Rh<sub>2</sub>InSn (P4/mmm, no. 123) by DFT (LDA) (remark: without LO-TO splitting) → highest Γ-point phonon frequency 203 cm^-1
HgTl<sub>2</sub>PbCl<sub>4</sub> (C2/m, no. 12), -3% biaxial (100) strain at constant perpendicular cell length by DFT (PBEsol) (remark: without LO-TO splitting) → highest Γ-point phonon frequency 213 cm^-1
Mg<sub>6</sub>TiO<sub>8</sub> (Fm-3m, no. 225), [001] axis strained uniaxially by -0.75% by hybrid DFT (HSE06) (remark: without LO-TO splitting) → highest Γ-point phonon frequency 686 cm^-1
Ga2Al2PAs3 (Fmm2), +1.5% biaxial strain in the (001) plane, other dimensions held by DFT (r2SCAN) (remark: without LO-TO splitting) → highest Γ-point phonon frequency 399 cm^-1